First-principles data

DFT (PBEsol) predicts that orthorhombic Ba2In2O5 (remark: doubtful) has a mean electronic relative permittivity of 4.669 and a long-wavelength refractive index (mean over directions) of 2.161. DFT (r2SCAN) gives wurtzite BP (space group P63mc) a mean electronic relative permittivity of 8.677 and a long-wavelength refractive index (mean over directions) of 2.946. Experiment gives BP (zincblende, F-43m) an electronic permittivity of 8.6 and a refractive index of 3.1 (300 K).